Computed values

DD-r2SCANH predicts that B substituting for Al in MgAl2O4 [Cmcm] (1 in 12) has a calculated largest eigenvalue gap in the neighborhood of the Fermi level of 8.690 eV and a calculated electronic gap between occupied and empty levels of 8.690 eV.
r²SCAN predicts that a (0 1 0)-oriented Sc₇Ge₂Te₂ surface [Imm2] (20.6 Å film) has an avg. NN distance r_NN of 2.781 Å, a slab thickness between the outermost nuclei of 19.41 Å and a shortest interatomic distance of 2.633 Å.
OFR2 predicts that Pb₇Sn₂ [P3̄1m] has an atomic volume of 29.4 Å³/atom.
BEEF-vdW gives a Sc(Se)× center (5-fold site) in La₃Y₃ScSe₈ [R3̄m] (30-atom cell) a near-Fermi-level density of states (DOS, window half-width ≈ 0.4 eV) of 0.637 states/eV per atom.
HSE gives an Ir(Zn) center in wolframite-type ZnWO₄ (1 in 4) a calculated electronic gap between occupied and empty levels of 0.000 eV.
SCAN+rVV10 gives a freestanding sheet of Sn₃Se₄ a near-Fermi-level density of states (DOS, window half-width ≈ 0.4 eV) of 0.425 states/eV per atom.
HISS gives a (112̄0)-oriented Cu₆Al surface [R3̄m] (6.5 Å film) (remark: doubtful) a near-Fermi-level density of states (DOS, window half-width ≈ 0.2 eV) of 0.135 states/eV per atom.
r2SCAN+D3(BJ) gives HfZrTi₂Sn₂S₁₂ [P1] a harmonic average of the effective mass of holes over crystal directions of 0.900 m_0 and an E_mix (ref. HfTiSnS₆ and ZrTiSnS₆, both Cm) of 0.138 meV atom⁻¹.
r²SCAN gives In8P3As5 [Cm] a unit-cell parameter a of 14.78 Å, a b lattice parameter of 8.531 Å and a lattice parameter c of 7.383 Å.
PET-OMAD-S (machine-learned potential) gives Nb₅Ru₃ [P4/mmm] a ΔH_f of -0.17 eV per atom.
PET-OMAD-S+D3(BJ) (machine-learned potential) gives P substituting for Te (next to 3 Sb) in BiSb2Te3 [P-3m1] (1 in 18) an energy of substitution of 0.60 eV.
HSEsol predicts that the (100) surface of KLiZnTe2 [I-4m2] (17.3 Å film) has an ionization energy of 4.93 eV.
r2SCAN+SOC gives a V(Hf)× center in HfNi₉Si₂ [P4/mmm] (48-atom cell) a near-Fermi-level density of states (DOS, window half-width ≈ 0.4 eV) of 0.762 states/eV per atom.
HSEsol+SOC predicts that the (010) surface of Zr3Pt3ZnAl2 [Amm2] (6.1 Å film) (remark: doubtful) has a near-Fermi-level density of states (DOS, window half-width ≈ 0.2 eV) of 0.662 states/eV per atom.
In the lab, GaTe (C2/m) shows an ionisation energy of 4.95 eV. HSE06+D3 gives a sheet of GaTe [R-3m] (1 layer) an ionization energy of 5.68 eV.
r²SCAN gives Ba₂Zn₂GeSn [P6̄m2] a unit-cell parameter a of 4.565 Å, a lattice parameter c of 9.882 Å, a density of 5.556 g/cm³, an avg. NN distance r_NN of 2.941 Å and a mean Sn–neighbor distance (3 nearest neighbors) of 2.636 Å.